YVO4 in Cmcm, Pb_Y center, substitution level 1/6 / r²SCAN / total magnetic moment per cell 1 μB / maximum atom-resolved spin moment 0.198 μB
MnPt2Al4 in R-3m, (0001) surface plane, thickness t = 13.5 Å / DFT-LDA / net spin moment 0.26 μB/atom
Ba2PdCuP2 in P-6m2 / GGA-PBEsol (remark: doubtful) / DOS near EF (about ±0.4 eV) 0.343 states/eV per atom
Hf3ZrS6Se2 in P3m1, neutral Hf vacancy (site 2 of 3), 48-atom cell / r2SCAN+rVV10 / calculated widest band gap in the vicinity of the Fermi level 0.829 eV / calculated energy separation between the highest filled and lowest empty states 0.829 eV
Mn2Al in I4/mmm / rMS-RPBEl / DOS near EF (about ±0.2 eV) 0.959 states/eV per atom / average Fermi velocity 2.213 10⁵ m/s
BaZrSn2O7 in C2 / GGA-PBEsol / average electron effective mass 0.43 mₑ
K2CaCdSb2 in P-4m2, Sn_Sb center, substitution level 1/8 / BLYP / total magnetic moment per cell 0.997 μB / maximum atom-resolved spin moment 0.459 μB
Mg4CdZn3O8 in P3m1, neutral Cu interstitial, 48-atom cell, from the pure elements / SevenNet-l3i5 (machine-learned potential) / defect formation energy 1.90 eV
HfFeIrGa in F-43m, (110) surface, 4.3 Å film / r2SCAN+SOC / net spin moment 0.43 μB/atom
fluorite NpO2, (110) surface plane, thickness t = 7.5 Å / HSE / net spin moment 1.00 μB/atom
Ta2Ge in I4/mcm, (101) surface plane, thickness t = 10.0 Å / r²SCAN / DOS near EF (about ±0.2 eV) 0.673 states/eV per atom
Hf3ZrTi2N6 in P1 / GGA-PBEsol / DOS near EF (about ±0.4 eV) 0.362 states/eV per atom
D019 Fe3Ga in P6_3/mmc, Pt_Ga center, substitution level 1/6 / GGA-PBEsol / DOS near EF (about ±0.4 eV) 1.016 states/eV per atom / spin polarisation in the vicinity of the Fermi level 10.23 % / total magnetic moment per cell 35.06 μB / maximum atom-resolved spin moment 2.096 μB
AgAs2 in P2_1/c, (001) surface plane, thickness t = 11.6 Å / HSE / calculated band gap 0.42 eV
chalcopyrite-type ZnSnSb2, Nb_Sn center, substitution level 1/8 / HSE / calculated widest band gap in the vicinity of the Fermi level 0.368 eV / calculated energy separation between the highest filled and lowest empty states 0.368 eV / total magnetic moment per cell 1 μB / maximum atom-resolved spin moment 0.831 μB [experiment: undoped ZnSnSb2 (chalcopyrite, I-42d): band gap = 0.4 eV (298 K)]
Ti4GeC2Bi in P-6m2, (11-20) surface plane, thickness t = 4.7 Å / r2SCAN+SOC / DOS near EF (about ±0.2 eV) 0.477 states/eV per atom
Bi4Ge3O12 in I-43d, Ti substituting for Bi, 1 in 8 / r2SCAN+D3(BJ)-ATM / substitution energy E_sub -2.95 eV
CaPtH4 in Immm / DFT-LDA / average electron effective mass 0.23 mₑ
WB in C2/c, Cd substituting for W, 1 in 14 / rev-vdW-DF2 (remark: doubtful: it includes the strain energy of another functional's geometry) / substitution energy E_sub 3.58 eV
Ta2VO6 in P-31m, (11-20) surface plane, thickness t = 5.2 Å / HSE12s / calculated band gap 0.97 eV
Al2SiSe in I-42d / DSH / calculated widest band gap in the vicinity of the Fermi level 1.950 eV / calculated energy separation between the highest filled and lowest empty states 1.950 eV
CuF3, sheet / HSE / CBM depth below vacuum 7.94 eV
Ni5Cu4 in I4/mmm, Cu_Ni^{0} center (next to 6 Cu and 6 Ni), 27 atoms/cell / GGA-PBEsol (remark: doubtful) / total magnetic moment per cell 1.711 μB
NiAuIn2 in P-3m1, (10-10) surface plane, thickness t = 7.2 Å / HSE / calculated band gap 0.00 eV
Ta2SnO6 in C2/m, (110) surface plane, thickness t = 14.1 Å / HSE / ionization potential 6.06 eV
BeZn2Hg2Te5 in P1 / HSEsol (remark: doubtful: it includes the strain energy of another functional's geometry) / mixing enthalpy with respect to I-4 BeZn4Te5 and I-4 BeHg4Te5 2.701 meV atom⁻¹
Pd4NiCu3 in P4/mmm / r²SCAN / DOS near EF (about ±0.4 eV) 0.678 states/eV per atom / spin polarisation in the vicinity of the Fermi level -43.01 % / maximum atom-resolved spin moment 1.126 μB
BaMgPtGe2 in I-4m2, (100) surface plane, thickness t = 8.8 Å / r²SCAN / avg. NN distance rNN 2.709 Å / z_max − z_min of the slab's atomic positions 6.795 Å / closest atom–atom distance 2.480 Å
Cu3Al5 in C2/m / r²SCAN / closest atom–atom distance 2.565 Å
Nb4InGaB2 in P-6m2, Ge_In center, substitution level 1/4 / GGA-PBEsol / DOS near EF (about ±0.4 eV) 0.327 states/eV per atom
Hf2CSe MAX phase / GGA-PBEsol / volume 15.4 Å^3/atom
Cd4Zn4Se7Te in P3m1, Sb_Se center (site 7 of 7), x_Sb = 4.76% / r²SCAN (remark: doubtful) / total magnetic moment per cell 0.133 μB / maximum atom-resolved spin moment 0.030 μB